First-principles data

crystal, symmetry, theory, result
ordered NaIn0.5Ga0.5Se2, "I-42m, no. 121", TM, hole mass (harmonic mean over directions) 1.160 m_e
CsGaTe2, P42/m, PBEsol, mean electron effective mass 0.59 m_e